DFT results

LaF2I (space group R-3m, No. 166) (-1.5% biaxial strain in the (0001) plane) was studied in PET-OMAD-S+D3(BJ) (machine-learned potential), where its volume per atom equals 21 Å³ per atom.
Within optPBE-vdW, SnPb2STeSe (space group Cm, No. 8) is found to have a volume per atom of 31 Å³ per atom.
Within PET-OMat-S (machine-learned potential), SnPt2Mn (space group Fm-3m, No. 225) is found to have a ΔH_f of -0.4 eV atom⁻¹.
Within DFT (PBEsol), Ni4Pd3Fe (space group I4/mmm, No. 139) is found to have a net magnetic moment μ of 0.8 μ_B/atom.